DFT results

A Ga atom (bonded to 4 O; 3.30 Å from the defect) at an O vacancy holding one H (charge -1; as H on metal; the missing O was bonded to 2 Ga and 1 Zn; nearest metals Ga at 1.8 Å, Ga at 1.9 Å, Ga at 3.1 Å, Ga at 3.1 Å and Zn at 3.3 Å) in amorphous Ga-Zn oxide (Ga:Zn = 2:1) was studied in r²SCAN (remark: not checked against measurements; a learned potential made the glass; metals trap two of the electrons; without the cell's charged background, about 0.2 eV higher per unit of positive charge; with the core hole its sign may differ), where its Ga 1s binding energy shift in the initial-state approximation, relative to the Ga mean in the pristine film equals -0.19 eV and its Ga 1s binding energy shift in the initial-state approximation, relative to the same atom without the defect equals 0.12 eV.
the aqueous cleavage of the Ge-Ge bond of Ge(OH)2F-GeH3 (a cluster model of germanium) by OH⁻ (3 further explicit waters, etchant at 1 mol/L, associative path) was studied in PBE0-D3(BJ)/SMD//B3LYP-D4 (remark: this method missed its lab check), where its G_rel of the reactant complex (RC) at 25 °C, with the infinitely separated reactants set to zero equals -4.0 kJ mol⁻¹, its Gibbs activation energy ΔG‡ of TS1 measured from the separate reactants (2 H transfers with formation of the Ge-O bond, 25 °C) equals 19.9 kJ mol⁻¹, its free-energy difference at 25 °C (first intermediate, an adduct, minus separated reactants) equals -11.6 kJ mol⁻¹, its free energy of the second transition state (Ge–Ge bond breaking) with respect to the isolated reactants at 25 °C equals 72.8 kJ mol⁻¹, its free energy of intermediate 2, with the bond cleaved and a new group on the centre, relative to the isolated reactants at 25 °C equals 64.5 kJ mol⁻¹ and its G_rel of the 3rd TS (Ge-O bond-forming step, T = 25 °C, zero at separated reactants) equals 71.3 kJ mol⁻¹.
the reaction CH2CH(CH2)O* + O* → CH2CH(CH)O* + OH* on Pt(111) was studied in harmonic transition-state theory on optB88-vdW//rev-vdW-DF2 (remark: the same calculation in rev-vdW-DF2 missed its lab check on barriers), where its log10 of the forward rate constant in s⁻¹ at 200 °C, per site at unit coverages equals -0.5, its log10 of the forward rate constant in s⁻¹ at 300 °C, per site at unit coverages equals 1.9, its log10 of the forward rate constant in s⁻¹ at 400 °C, per site at unit coverages equals 3.5 and its log10 kb (s⁻¹ per site, unit coverages) at 300 °C equals 7.0.
Cu(C) in 3C-SiC (space group F4̄3m) (neutral defect with 3 unpaired electrons) was studied in PBEsol (partly with r²SCAN force constants) + T-matrix (remark: not checked against measurements; leaves out scattering by the defect's spin or reorientation; from a small supercell, whose images affect the defect strongly), where its frequency of the lowest phonon-scattering resonance, sharp or broad, determined from scattering phase shifts equals 3.7 THz.
The reaction ZrCp(NMe2)3 → Zr(C5H5)(NMe2)2* + NMe2* (dissociative adsorption) on Ge(100)-p(2×2) with tilted dimers and no adsorbates (1.28 nm² slab cell) was studied in HSE06-D3(BJ)//r²SCAN+rVV10 (remark: not checked against measurements), where its product energy referenced to the separated reactants equals -2.33 eV and its energy of reaction from isolated reactants to product, at the best site identified equals -3.09 eV.
Within DD-PBE0 on HSE06 geometries, Ni on C's site in C (space group Fd-3m) (charge -1, spin 3/2, about Td symmetry, nucleus: C with 3 C at 1.50 Å and 1 Ni at 1.77 Å, 1.77 Å from the atom with the most spin, mean of 4 alike) is found to have an A_iso(¹³C) of 12.9 MHz, an anisotropic ¹³C HFC A_aniso (A∥ = A_iso + 2A_aniso) of 10.6 MHz and a spin density integrated over the atom's Voronoi cell of 0.250 electrons.
Within optB86b-vdW on r²SCAN geometries, Fe(N) in Ti₂CN (space group I4₁/amd) (ordered alloy) (remark: not checked against measurements) is found to have a solution energy of Fe relative to bulk Fe and N₂ of 6.74 eV.
Within r²SCAN+rVV10, a freestanding (010)-oriented Hf₀.₅Zr₀.₅O₂ thin film 2 cation layers thick, cut from the ferroelectric orthorhombic Pca2_1 phase (P along c, Hf and Zr ordered on alternate planes, F substituted for 2 O per 27 Å² on each face, 2 F per O removed) (remark: not checked against measurements; the bare film is only metastable; it may have no barrier to the lower form; only metastable) is found to have an IE shift vs. bare film (from bulk Ev, avg. of both faces) of 2.69 eV.
An ordered monolayer of the phosphonic acid C10H6F17O3P (R-PO(OH)2 → RPO3* + H2, R = 1H,1H,2H,2H-perfluorodecyl) on clean NiAl(110) surface (molecular coverage 2.47 nm⁻², 2 per periodic cell) was studied in r²SCAN+rVV10 on rev-vdW-DF2 geometries (remark: this kind of calculation missed its lab check; such changes were mostly too negative), where its change in work function after coating (Δφ) equals -0.29 eV.
Within r²SCAN molecular dynamics, one impact of a neutral 35 eV Ar atom on pristine (100)-oriented Si₀.₅Ge₀.₅ surface with p(2×2)-ordered asymmetric dimers (incident along the surface normal, impact point 0.1 Å from the centre of the widest gap among the topmost atoms, path 0.51 Å from Ge at 2.9 Å below the top and 1.52 Å from Ge at 4.3 Å below the top, substrate at 0 K, depths relative to the highest host atom, positive downward) (remark: one trajectory, not a mean) is found to have a change in potential energy ΔU at t = 1 fs of -0.03 eV, a change in potential energy ΔU at t = 6 fs of 0.02 eV, a change in potential energy ΔU at t = 11 fs of 0.31 eV, a change in potential energy ΔU at t = 16 fs of 1.40 eV, a change in potential energy ΔU at t = 21.2 fs of 4.58 eV and a change in potential energy ΔU at t = 26.8 fs of 11.34 eV.
Within B2GP-PLYP-D3(BJ)//ωB97X-D3(BJ), the gas-phase ion-pair formation e⁻ + MnCp(CO)2(NH3) → MnCp(CO)(NH3)⁻ (as loosely held pieces) + CO⁺ + e⁻ (remark: not checked against measurements; the double hybrid and the other functionals disagree) is found to have a thermodynamic threshold energy at 0 K of 16.74 eV.
ScN (space group Fm3̄m) (fully relaxed (111)[112̄] shear deformation) was studied in r²SCAN (remark: past the first instability in r2SCAN), where its shear component of the Cauchy stress at an imposed shear strain of 10.5% equals 17.1 GPa, its shear component of the Cauchy stress at an imposed shear strain of 14% equals 22.4 GPa, its shear component of the Cauchy stress at an imposed shear strain of 17.5% equals 27.1 GPa, its shear component of the Cauchy stress at an imposed shear strain of 21% equals 31.3 GPa, its shear component of the Cauchy stress at an imposed shear strain of 24.5% equals 34.7 GPa and its shear component of the Cauchy stress at an imposed shear strain of 28% equals 37.7 GPa.
An O atom (neighbours Ga at 1.91 Å (which has 4 O), Zn at 2.02 Å (4 O), Zn at 2.15 Å (4 O), In at 2.18 Å (5 O); 2.38 Å from the defect) at an O vacancy (charge +2; the missing O was bonded to 1 In, 1 Ga and 2 Zn; nearest metals Ga at 2.1 Å, Zn at 2.4 Å, In at 2.6 Å, Zn at 2.8 Å and In at 3.1 Å) in amorphous oxide with a metal composition of In:Ga:Zn = 2:1:2 was studied in HSE06 ΔSCF on r²SCAN geometries (remark: not checked against measurements; a learned potential made the glass; includes a lasting rearrangement of the glass; without the cell's charged background, about 0.2 eV higher per unit of positive charge), where its XPS chemical shift ΔEb of the O 1s level relative to its mean in the defect-free film equals 1.15 eV.
Within r²SCAN, a free-standing 1.11 nm thick (10-11) film of Ti (space group P63/mmc) (10 atomic layers, both faces Ti-terminated and cut 0.37 Å above the next layer, 300 K, current along [1-210]) (remark: not checked against measurements; magnetic here, unlike the bulk, perhaps spuriously; functionals differ widely on its moments) is found to have a Sharvin conductance per unit width of 6.62 G₀/nm, a ballistic conductance per unit cross-sectional area of 0.460 ×10¹⁵ S/m², an area-normalized ballistic conductance relative to bulk of 0.752, an electrical conductivity normalized to the bulk value for the same constant relaxation time of 0.628 and a fraction of the ballistic conductance carried by the more conductive spin channel of 50 %.
The As-O pair (As on Si's site and O off-centre on a vacant Ni site) in NiSi (space group Pnma) (isostructural with MnP, 96 atomic sites per supercell) was studied in r²SCAN (remark: not checked against measurements; may include binding to the vacancy beside O), where its Eb of the most stable configuration found (Eb > 0 for attraction) equals 0.531 eV.
Within PBEsol, yttrium-doped ZrO₂, antipolar orthorhombic phase (Pbca), 12.5% of cation sites doped, 3.12% of oxygen sites vacant as compensation (film constrained in plane to the (001) net of the polar phase, biaxially strained by 0%, own lowest-energy orientation, alloy modeled by one Zr₂₈Y₄O₆₂ SQS) (remark: not checked against measurements; a more distorted form of the stress-free polar phase is lower) is found to have an energy relative to the polar orthorhombic Pca2_1 film of -14.3 meV per formula unit.